First-principles data

formula, space group, system, functional, remark, result
trigonal Li2SrPbSb2, "P-3m1, #164", -, PBEsol+D3(BJ), -, hole mass (harmonic mean over directions) 0.207 m_e; median energy of the optical transitions 1.672 eV
BaCu2GeSe4, I222, -, r2SCAN, -, energy of formation -0.81 eV per atom
trigonal GaAl3P3Sb, "P3m1, #156", -, r2SCAN, -, volume 22.5 Å³ per atom
Pt5AgSi, P4/mmm, -, PBEsol, -, density of states within about 0.2 eV of the Fermi level 0.750 states/eV per atom
hexagonal WCu2, "P6/mmm, #191", lattice fixed to that of TiCu2, BEEF-vdW, doubtful, mean Fermi velocity 2.700 10⁵ m/s
MgAcGeBr, R-3m, at 1 GPa, r²SCAN+D3(BJ)-ATM, -, volume 29.8 Å³ per atom
tetragonal Pd2Cu2Zn, "I4/mmm, #139", -, PBEsol, -, lowest optical phonon at the zone centre (negative if imaginary) 112.1 cm⁻¹
4H-silver, -, "under uniaxial strain of +2.4% in the [11-20] direction, other dimensions fixed", HISS, without LO-TO splitting, top optical phonon 145 cm⁻¹
cubic manganese aluminum (MnAl), "Pm-3m, #221", under biaxial strain of +0.8% in the (110) plane, LDA, -, volume 12.1 Å³ per atom
hexagonal YHBrI, "P63mc, #186", -, vdW-DF3-opt1, -, lowest optical phonon at the zone centre (negative if imaginary) 18.45 cm⁻¹
trigonal La2Ag2SiSn, "P3m1, #156", -, PET-OMat-S (machine-learned potential), -, volume 25.3 Å³ per atom
orthorhombic ZrCu2Ni2Ga, "Imm2, #44", under biaxial strain of +1% in the (001) plane, PBEsol, -, lowest optical phonon at the zone centre (negative if imaginary) 66.40 cm⁻¹
rhombohedral CdZn4SeTe4, "R3m, #160", under biaxial strain of +2.4% in the (10-10) plane, r²SCAN+D4, -, "energy relative to the unstrained cell 8.972 meV/atom; mean in-plane stress, positive in tension 2.080 GPa"
monoclinic Cd3HgSTe3, "Pm, #6", under 1.5 GPa pressure, HSE06, -, calculated band gap 0.98 eV
SnSiGe2S4Se4, C2/m, -, rVV10, -, mean distance from Sn to its 6 nearest neighbours 2.607 Å; mean distance from Si to its 6 nearest neighbours 2.412 Å
trigonal SnB2O3F2, "P31m, #157", -, HSE06, -, calculated smallest direct gap 6.020 eV; hole mass (harmonic mean over directions) 1.494 m_e